Calculated properties

Crystal & Space group & Case & Functional & Remark & Result \\
\hline
Cd$_{6}$Se$_{5}$Te & #146 & Cu at the Cd position (Cu$_{Cd}$) (site 3 of 4), 1 in 12 & optB88-vdW & doubtful & net spin moment of the cell 0.462 μB; largest spin moment on one atom 0.119 μB \\
tetragonal yttrium oxide chloride & - & neutral Cl vacancy (V$_{Cl}$), 24-atom cell & DFT (PBEsol) & doubtful & net spin moment of the cell 1 μB \\
lanthanum oxyselenide (La$_{2}$O$_{2}$Se) & #12 & neutral La vacancy (V$_{La}$), under +1% of biaxial strain in the (10-10) plane, 30-atom cell & DFT (PBEsol) & doubtful & net spin moment of the cell 0.029 μB; largest spin moment on one atom 0.004 μB \\
Ga3AlP2As2 & P3m1 & neutral Ga vacancy (site 3 of 3), 32-atom cell & DFT (PBE) & doubtful: the moment doesn't fit the electron count, so bands are partly filled on this k-mesh & net spin moment of the cell 0.667 μB; largest spin moment on one atom 0.077 μB \\
Li2TaNbO6 & R3 & Hf substituting for Nb, 1 in 4 & DFT (PBEsol) & - & net spin moment of the cell 0.999 μB; largest spin moment on one atom 0.095 μB \\
In4Sb3As & P-43m & neutral As vacancy, 32-atom cell & DFT-LDA & doubtful & net spin moment of the cell 0.000 μB; largest spin moment on one atom 0.000 μB \\
CaNi$_{2}$O$_{4}$ & #15 & neutral Ca vacancy (V$_{Ca}$), 28-atom cell & DFT (PBEsol) & - & net spin moment of the cell 5.957 μB; largest spin moment on one atom 0.732 μB \\
Rb2SBr3I3 & R3m & Sr substituting for Rb (site 1 of 2), 25% Sr & DFT (PBE) & doubtful & net spin moment of the cell 0.081 μB; largest spin moment on one atom 0.020 μB \\
HfZr$_{3}$O$_{8}$ & #38 & N at the O position (N$_{O}$) (site 1 of 6), 6.25% N & DFT (PBE) & - & net spin moment of the cell 1 μB; largest spin moment on one atom 0.520 μB \\
HfZr$_{2}$TiO$_{8}$ & #6 & neutral H in an interstitial position (H$_{i}$), 24-atom cell & mBJ & - & net spin moment of the cell 1 μB; largest spin moment on one atom 0.803 μB \\
CuCrOS & Pm & neutral O vacancy (site 1 of 2), 32-atom cell & DFT (PBEsol) & - & net spin moment of the cell 0.002 μB; largest spin moment on one atom 2.699 μB \\
zinc germanium dinitride (ZnGeN$_{2}$) & #156 & Fe at the Ge position (Fe$_{Ge}$), 1 in 9 & DFT (PBE) & doubtful: the moment doesn't fit the electron count, so bands are partly filled on this k-mesh & net spin moment of the cell 4.245 μB; largest spin moment on one atom 3.119 μB \\
In$_{2}$GaSbAs$_{2}$ & #156 & neutral Sb vacancy (V$_{Sb}$) (next to 3 Ga and 1 In), 36-atom cell & DFT (r2SCAN) & doubtful & net spin moment of the cell 1 μB \\
Si$_{2}$GeSn & #115 & Mg at the Sn position (Mg$_{Sn}$), under +2% of biaxial strain in the (001) plane, 25% Mg & DFT (PBEsol) & doubtful & net spin moment of the cell 0.218 μB; largest spin moment on one atom 0.015 μB \\
dimagnesium silicate (Mg$_{2}$SiO$_{4}$) & #227 & Sb at the Si position (Sb$_{Si}$), 1 in 4 & DFT (PBEsol) & doubtful & net spin moment of the cell 0.374 μB; largest spin moment on one atom 0.079 μB \\
gamma-tritin tetranitride & - & Bi at the Sn position (Bi$_{Sn}$) (4-fold site), 1 in 12 & DFT (PBEsol) & doubtful & net spin moment of the cell 0.160 μB; largest spin moment on one atom 0.024 μB \\
NaPdPSe4 & Fmmm, #69 & neutral P on the Pd site (P_Pd), 28-atom supercell & DFT (PBE) & - & net spin moment of the cell 0.985 μB; largest spin moment on one atom 0.544 μB \\
HgMnO$_{3}$ & #221 & Ag at the Hg position (Ag$_{Hg}$), 12.5% Ag & DFT (PBE) & - & net spin moment of the cell 22.96 μB; largest spin moment on one atom 2.290 μB \\
ScAl$_{2}$N$_{3}$ & #164 & C at the N position (C$_{N}$) (next to 1 Al and 4 Sc), 1 in 18 & PW91 & doubtful & net spin moment of the cell 0.939 μB \\
GaAlN$_{2}$ & #26 & neutral H in an interstitial position (H$_{i}$), 32-atom cell & DFT (PBE) & - & net spin moment of the cell 1 μB; largest spin moment on one atom 0.333 μB \\
SnSi$_{2}$CGe$_{2}$ & #156 & Bi at the Ge position (Bi$_{Ge}$) (3-fold site), under -2% of biaxial strain in the (0001) plane (on the ordered crystal's own axes), 1 in 8 & HSEsol & doubtful & net spin moment of the cell 0.000 μB; largest spin moment on one atom 0.000 μB \\
Cd$_{2}$HgS$_{2}$Se & #156 & neutral F in an interstitial position (F$_{i}$), 24-atom cell & DFT (PBE) & doubtful & net spin moment of the cell 0.373 μB; largest spin moment on one atom 0.019 μB \\
Ga$_{2}$SeS & #187 & Br at the S position (Br$_{S}$), 12.5% Br & DFT-LDA & doubtful: the moment doesn't fit the electron count, so bands are partly filled on this k-mesh & net spin moment of the cell 0.621 μB; largest spin moment on one atom 0.037 μB \\
Cu$_{2}$GaAlO$_{4}$ & #164 & neutral antisite Cu on the Ga sublattice (Cu$_{Ga}$), under -1.2% of biaxial strain in the (0001) plane, 32-atom cell & DFT (PBEsol) & doubtful: the moment doesn't fit the electron count, so bands are partly filled on this k-mesh & net spin moment of the cell 1.64 μB; largest spin moment on one atom 0.697 μB \\